{"formula": "Si2BAs", "sg": "I-42d", "case": "(101) surface, ending in As over Si, from the bulk band edges", "xc": "r²SCAN", "conduction band minimum below the vacuum level [eV]": 4.98}